α-quartz SiO2(0001) with 9.7 geminal silanols per nm², band of the rock of CH3 bonded to Si (mixed with the antisymmetric Si-C stretch of CH3 bonded to Si; the 2nd highest in wavenumber of 3 such; 2 modes per cell) at the reacting site after the step O-H* + SiMe3(NMe2) → O-SiMe3* + HNMe2, 1.4 nm² cell by rev-vdW-DF2 (remark: not checked against measurements; the product may have lower forms) → integrated IR absorption intensity per cell, polarised along the surface normal 5.6 km/mol